{"formula": "Ag2Sn3", "sg": "P-3m1", "xc": "DFT (PBE)", "density of electronic states g(E) within roughly 0.2 eV on either side of the Fermi level [states/eV per atom]": 0.447, "C11 [GPa]": 53.88, "C12 [GPa]": 56.52, "C13 [GPa]": 48.36, "C33 [GPa]": 60.11, "C44 [GPa]": 1.71}
{"formula": "Ti2SiGe", "sg": "Pmmm", "xc": "r2SCAN meta-GGA", "density of electronic states g(E) within roughly 0.2 eV on either side of the Fermi level [states/eV per atom]": 0.535}